DFT results

Crystal, Space group, Case, Functional, Remark, Result
Ga4BiTi7N4, #164, distant dopant pair, r2SCAN+SOC, -, N(E) within ~0.4 eV of EF 0.441 states/eV per atom; defect–defect interaction energy (negative if attractive) 0.093 eV
WMo2Cr, P4/mmm, "V substituting for Cr, 1 in 8", DFT-r2SCAN, -, N(E) within ~0.4 eV of EF 0.588 states/eV per atom
In5AlN4As2, P3m1, "neutral N vacancy (site 1 of 4), 36-atom cell", DFT-HSE06, -, N(E) within ~0.4 eV of EF 0.157 states/eV per atom
Ni14VGe, #123, -, DFT-r2SCAN, doubtful, N(E) within ~0.4 eV of EF 1.003 states/eV per atom; spin polarization around the Fermi energy -62.52 %; largest single-site spin moment (m_max) 0.916 μ_B